Simulation summary

compound; space group; theory; ΔH_f [eV atom⁻¹]
monoclinic Rb2BaCaCl6; #14; r2SCAN+rVV10; -2.64
monoclinic Sr2PdAg2; #12; DFT-r2SCAN; -0.38
monoclinic Ag3Ga2Al2; #12; DFT-r2SCAN; 0.04
tetragonal La2Cu3AgSn4; #115; DFT-r2SCAN; -0.48